* Zn3FeCr8Se16 [R3m]: DFT (r2SCAN) density 5.49 g/cm³
* YbBiO₄ [P2/c, #13]: DFT (r2SCAN) density 9.73 g/cm³
* BiGa₂BO₆ [C2/c, #15]: DFT (r2SCAN) density 6.26 g/cm³
* Ba₃Sr₂Cu [C2/m, #12]: DFT (r2SCAN) density 3.29 g/cm³
* YCu₄Sn [F4̄3m, #216]: DFT (r2SCAN) (remark: elastically unstable) density 8.15 g/cm³
* Ba₂BiTaS₆ [C2/m, #12]: r2SCAN+rVV10 density 5.50 g/cm³
* Fe2Ga [Pnma]: DFT (r2SCAN) density 8.08 g/cm³
* La₈RhPd₅ [I4̄, #82]: DFT (r2SCAN) density 7.54 g/cm³